First-principles data

Ir on B's site in BN in F-43m was studied in HSE06 hybrid DFT (remark: spin-orbit coupling matters here, and is left out; less sure for a partly filled d or f shell; a charge may not be stable; the host's gap may be too narrow), where its charge-state transition level (-1/-2) referenced to the VBM equals 5.54 eV and its charge-state transition level (-1/-2) under the CBM equals 0.25 eV.

Within DD-r2SCAN, Mg on C's site next to Sn on C's site in C in Fd-3m (in its lowest form at each charge) is found to have a charge-state transition level (+1/0) referenced to the VBM of 0.89 eV, a dε(+1/0)/dP, referenced to the VBM of 2 meV/GPa and a pressure coefficient of the depth of the (+1/0) charge transition level below the conduction band edge of 4 meV/GPa.

A Rh-on-Ga substitution in zinc-blende GaAs in #216 (spin magnetic moments of 2 and 3 μB in charge states 0 and -1, respectively) was studied in DD-r2SCAN (remark: the spin is unsure), where its acceptor ionization energy (0/-1) equals 0.68 eV and its charge-state transition level (0/-1) under the CBM equals 0.67 eV.

Within r2SCAN meta-GGA, a Nb-on-Zr substitution neighboring a Ga-on-Zr substitution in monoclinic ZrO2 (most stable geometry for each charge state) (remark: the pair may not be bound; its two charges lie on unlike sites or axes; not checked against measurements) is found to have a charge-state transition level (-1/-2) referenced to the VBM of 3.90 eV, a dε(-1/-2)/dP, referenced to the VBM of 21 meV/GPa and a pressure coefficient of the depth of the (-1/-2) charge transition level below the conduction band edge of -21 meV/GPa.

Within DD-RSH-CAM, K on Hf's site in HfZrO4 in Cmmm is found to have a charge-state transition level (+1/0) referenced to the VBM of 1.74 eV, a donor ionization energy (+1/0) of 4.78 eV, a charge-state transition level (0/-2) referenced to the VBM of 1.79 eV, a charge-state transition level (0/-2) under the CBM of 4.73 eV, a charge-state transition level (-2/-3) referenced to the VBM of 1.90 eV and a charge-state transition level (-2/-3) under the CBM of 4.63 eV.

Within r2SCAN meta-GGA, Ti on Hf's site next to interstitial Li in monoclinic HfO2 in P21/c (in its lowest form at each charge) (remark: not checked against measurements) is found to have a charge-state transition level (+1/0) referenced to the VBM of 2.92 eV, a dε(+1/0)/dP, referenced to the VBM of 14 meV/GPa and a pressure coefficient of the depth of the (+1/0) charge transition level below the conduction band edge of -8 meV/GPa.

Within HSE06 hybrid DFT, a Cd-on-Si substitution in zircon-type HfSiO4 (remark: the host's gap may be too narrow) is found to have a charge-state transition level (-2/-4) referenced to the VBM of 6.61 eV and a charge-state transition level (-2/-4) under the CBM of 0.63 eV.

A Sr-on-Al substitution in In3AlAs4 in #215 (ordered phase of the alloy) was studied in r2SCAN+rVV10 with HSE06 band edges + a polaron self-interaction correction (remark: spin-orbit coupling matters here, and is left out; may be too deep; this method missed its lab check), where its acceptor ionization energy (0/-1) equals 0.38 eV and its charge-state transition level (0/-1) under the CBM equals 0.66 eV.

A Mg-on-Ga substitution neighboring a Mg-on-Ga substitution in wurtzite GaN (most stable geometry for each charge state) was studied in DD-r2SCAN (remark: the pair may not be bound; not checked against measurements), where its charge-state transition level (-1/-2) referenced to the VBM equals 1.18 eV, its dε(-1/-2)/dP, referenced to the VBM equals -1 meV/GPa and its pressure coefficient of the depth of the (-1/-2) charge transition level below the conduction band edge equals 38 meV/GPa.

Within r2SCAN+rVV10, an isolated Ti adatom on 2% biaxially compressed free-standing monolayer 2H-MoS2 (remark: such values missed their lab check) is found to have a charge-state transition level (+2/+1) referenced to the VBM of 0.06 eV, a charge-state transition level (+2/+1) under the CBM of 1.96 eV and an ε(+2/+1) vs. vacuum of -6.04 eV.

Within HSE06 hybrid DFT, Rh on La's site in rhombohedral LaAlO3 in R-3c (remark: less sure for a partly filled d or f shell; r2SCAN misplaces the host's 4f levels; the host's gap may be too narrow) is found to have a charge-state transition level (+2/0) referenced to the VBM of 0.79 eV, a charge-state transition level (+2/0) under the CBM of 4.69 eV, an acceptor ionization energy (0/-1) of 2.57 eV, a charge-state transition level (0/-1) under the CBM of 2.91 eV, a charge-state transition level (-1/-2) referenced to the VBM of 3.24 eV and a charge-state transition level (-1/-2) under the CBM of 2.23 eV.

A Ni interstitial defect neighboring S at a substitutional site in Si-I (most stable geometry for each charge state) was studied in DD-r2SCAN, where its charge-state transition level (+2/+1) referenced to the VBM equals 0.39 eV, its dε(+2/+1)/dP, referenced to the VBM equals -5 meV/GPa and its pressure coefficient of the depth of the (+2/+1) charge transition level below the conduction band edge equals -12 meV/GPa.

An As-on-Ga substitution in Ga3AlP4 in #215 (ordered phase of the alloy) was studied in r2SCAN with HSE06 band edges, where its charge-state transition level (+2/+1) referenced to the VBM equals 0.72 eV, its charge-state transition level (+2/+1) under the CBM equals 1.57 eV, its charge-state transition level (+1/0) referenced to the VBM equals 1.19 eV and its donor ionization energy (+1/0) equals 1.09 eV.

A B-on-Be substitution in bromellite (BeO) (net magnetization 0 μB (q = -3), 1 μB (q = -4), metastable geometry for q = -4) was studied in HISS (remark: the same atoms are lower as another defect; an unsure charge correction; this method missed its lab check), where its charge-state transition level (-3/-4) referenced to the VBM equals 9.97 eV and its charge-state transition level (-3/-4) under the CBM equals 0.87 eV.

Within HSE06 hybrid DFT, Au on Ga's site in beta-Ga2O3 in C2/m (on the Ga site with 6 O neighbours at a mean 2.00 Å, net spin 0 μB at charge +2 and 1 μB at charge +1) is found to have a charge-state transition level (+2/+1) referenced to the VBM of 1.39 eV and a charge-state transition level (+2/+1) under the CBM of 2.82 eV.

Within HISS, a Mg-on-Si substitution neighboring a B-on-C substitution in 4H-SiC (quasi-cubic (k) C and Si sites, total magnetic moment 2 μ_B for q = +1 and 1 μ_B for q = 0, metastable configuration for q = 0) (remark: one charge is never the lowest (negative U); this method missed its lab check) is found to have a charge-state transition level (+1/0) referenced to the VBM of 2.72 eV and a donor ionization energy (+1/0) of 0.96 eV.

A native N interstitial neighboring a Zr-on-Al substitution in 2H-AlN (most stable geometry for each charge state) was studied in HSE06 hybrid DFT (remark: not checked against measurements), where its charge-state transition level (+1/0) referenced to the VBM equals 1.86 eV, its dε(+1/0)/dP, referenced to the VBM equals -5 meV/GPa and its pressure coefficient of the depth of the (+1/0) charge transition level below the conduction band edge equals 48 meV/GPa.

A C interstitial defect in GaAl3P4 in #215 (ordered phase of the alloy) was studied in DD-RSH-CAM (remark: a lower state may be missing; this method missed its lab check), where its charge-state transition level (+2/+1) referenced to the VBM equals 0.30 eV, its charge-state transition level (+2/+1) under the CBM equals 2.16 eV, its charge-state transition level (+1/0) referenced to the VBM equals 0.90 eV, its donor ionization energy (+1/0) equals 1.56 eV, its acceptor ionization energy (0/-1) equals 1.87 eV and its charge-state transition level (0/-1) under the CBM equals 0.59 eV.

A Re-on-Sn substitution in Zn2SnO4 in #91 was studied in HSE06 hybrid DFT (remark: spin-orbit coupling matters here, and is left out; less sure for a partly filled d or f shell; the host's gap may be too narrow), where its charge-state transition level (+3/+2) referenced to the VBM equals 1.01 eV, its charge-state transition level (+3/+2) under the CBM equals 2.30 eV, its charge-state transition level (+2/+1) referenced to the VBM equals 1.69 eV, its charge-state transition level (+2/+1) under the CBM equals 1.62 eV, its charge-state transition level (+1/0) referenced to the VBM equals 2.43 eV and its donor ionization energy (+1/0) equals 0.88 eV.

Within r2SCAN with HSE06 band edges, W on La's site in cubic La2O3 in Ia-3 (on the 24d site with 6 O neighbours at a mean 2.45 Å) (remark: spin-orbit coupling matters here, and is left out; less sure for a partly filled d or f shell; r2SCAN misplaces the host's 4f levels; a charge may not be stable; the host's gap may be too narrow) is found to have a charge-state transition level (-1/-2) referenced to the VBM of 4.65 eV and a charge-state transition level (-1/-2) under the CBM of 0.28 eV.

Within DD-r2SCAN, antisite P on the In sublattice neighboring antisite P on the In sublattice in zinc-blende InP (most stable geometry for each charge state) is found to have a charge-state transition level (+2/0) referenced to the VBM of 1.13 eV, a dε(+2/0)/dP, referenced to the VBM of 9 meV/GPa and a pressure coefficient of the depth of the (+2/0) charge transition level below the conduction band edge of 79 meV/GPa.

An Ag interstitial defect in zinc-blende ZnTe was studied in DD-RSH-CAM (remark: a lower state may be missing; the guest may have taken a host atom's site; spin-orbit coupling matters here, and is left out; less sure for a partly filled d or f shell; this method missed its lab check), where its charge-state transition level (+1/-1) referenced to the VBM equals 2.32 eV and its charge-state transition level (+1/-1) under the CBM equals 0.49 eV.

Within DD-r2SCAN, antisite O on the N sublattice neighboring an Al-on-Si substitution in sinoite (Si2N2O) (most stable geometry for each charge state) (remark: not checked against measurements) is found to have a charge-state transition level (+1/0) referenced to the VBM of 0.92 eV, a dε(+1/0)/dP, referenced to the VBM of 11 meV/GPa and a pressure coefficient of the depth of the (+1/0) charge transition level below the conduction band edge of 52 meV/GPa.

A Mg-on-Al substitution neighboring a Mg-on-Al substitution in θ-Al2O3 (most stable geometry for each charge state) was studied in DD-r2SCAN (remark: the pair may not be bound; not checked against measurements), where its acceptor ionization energy (0/-1) equals 1.87 eV, its dε(0/-1)/dP, referenced to the VBM equals -5 meV/GPa and its pressure coefficient of the depth of the (0/-1) charge transition level below the conduction band edge equals 50 meV/GPa.

Ba on Ti's site in tetragonal PbTiO3 in P4mm was studied in r2SCAN with HSE06 band edges (remark: the host's gap is unsure; the carriers probably lie mostly on the host's atoms), where its charge-state transition level (0/-2) referenced to the VBM equals 0.52 eV and its charge-state transition level (0/-2) under the CBM equals 2.54 eV.

C on Si's site next to a vacancy of O in α-quartz SiO2 in P3221 (net spin 0 μB at charge -2 and 1 μB at charge -3, in a metastable form at charge -2) was studied in DD-r2SCAN (remark: it has rearranged away from the named sites; an unsure charge correction), where its charge-state transition level (-2/-3) referenced to the VBM equals 9.22 eV and its charge-state transition level (-2/-3) under the CBM equals 1.36 eV.

an Ga atom inserted into amorphous Al3O3N (energetically preferred site of each cell, arithmetic mean over cells) was studied in r2SCAN meta-GGA (remark: not checked against measurements; a learned potential made the glass; charge or spin leaves the guest in some cells), where its charge-state transition level (+1/0) referenced to the VBM equals 3.44 eV.

Within G₀W₀@r2SCAN + r2SCAN relaxation energies, Re on Al's site in MgAl2O4 spinel in Fd-3m (remark: spin-orbit coupling matters here, and is left out; less sure for a partly filled d or f shell; the host's gap may be too narrow; not converged with the cell's size; not checked against measurements) is found to have a charge-state transition level (-1/-2) referenced to the VBM of 7.75 eV.

an Rh atom inserted into amorphous ZnSnO3 (energetically preferred site of each cell, arithmetic mean over cells) was studied in PBEsol on r2SCAN geometries (remark: not checked against measurements; a learned potential made the glass; a charge between them is left out, as it didn't stay on the guest; inside a band), where its charge-state transition level (+3/-1) referenced to the VBM equals 1.08 eV.

Within HSE06 hybrid DFT, a Sb-on-B substitution in cubic BAs in #216 (spin magnetic moments of 0 and 1 μB in charge states +2 and +1, respectively) is found to have a charge-state transition level (+2/+1) referenced to the VBM of 1.02 eV and a charge-state transition level (+2/+1) under the CBM of 0.81 eV.

Within HISS, Y on Ca's site in CaF2 in Fm-3m (net spin 1 μB at charge 0 and 0 μB at charge -1, in a metastable form at charge -1) (remark: one charge is never the lowest (negative U); one charge would lose its carrier to a band; this method missed its lab check) is found to have an acceptor ionization energy (0/-1) of 10.61 eV and a charge-state transition level (0/-1) under the CBM of -0.01 eV.

Al_ad on free-standing puckered single-layer SnS was studied in rev-vdW-DF2 (remark: one charge is never the lowest in HSE06 (negative U); such values missed their lab check), where its charge-state transition level (+1/0) referenced to the VBM equals 1.21 eV, its donor ionization energy (+1/0) equals 0.30 eV, its ε(+1/0) vs. vacuum equals -3.58 eV, its acceptor ionization energy (0/-1) equals 1.41 eV, its charge-state transition level (0/-1) under the CBM equals 0.09 eV and its ε(0/-1) vs. vacuum equals -3.38 eV.